Simulation summary

1. tetragonal Cs4BaSr3Bi4 (No. 121), -1.6% equibiaxial strain in (001): hybrid DFT (HSE06) computed Eg 1.2 eV